Calculated properties

Compound & Space group & Case & Method & Wave-like tunneling fraction of κ$_L$ at 300 K from the Boltzmann transport equation with a machine learning potential [%] & 4-phonon scattering normalised by total scattering for heat-transporting modes at 300 K (phonon Boltzmann equation, MLFF) [%] & Thermal-conductivity-weighted median phonon mean free path at 300 K from the BTE with a machine-learning interatomic potential [nm] & Phonon thermal conductivity along a at 300 K from the BTE with MLIP force constants [W/mK] & MLIP-BTE κ$_l$ ∥ b at 300 K [W/mK] & c-axis κ$_{lat}$ at 300 K from Boltzmann transport with a machine-learned force field [W/mK] \\
\hline
AlCuSeS & I2$_1$2$_1$2$_1$, no. 24 & temperature: 300 & Boltzmann equation in PET-MAD, on a structure that the potential relaxed and DFT didn't & 2.87 & 15.0 & 130.9 & 4.57 & 4.50 & 4.50 \\